Computed values

| Formula | Space group | System | Theory | Remark | Highest zone-center phonon [cm⁻¹] |
|---|---|---|---|---|---|
| Al1 B2 N4 Sc1 | Pm | at the lattice parameters of GaAlB2N4 | PBE | without LO-TO splitting | 1126 |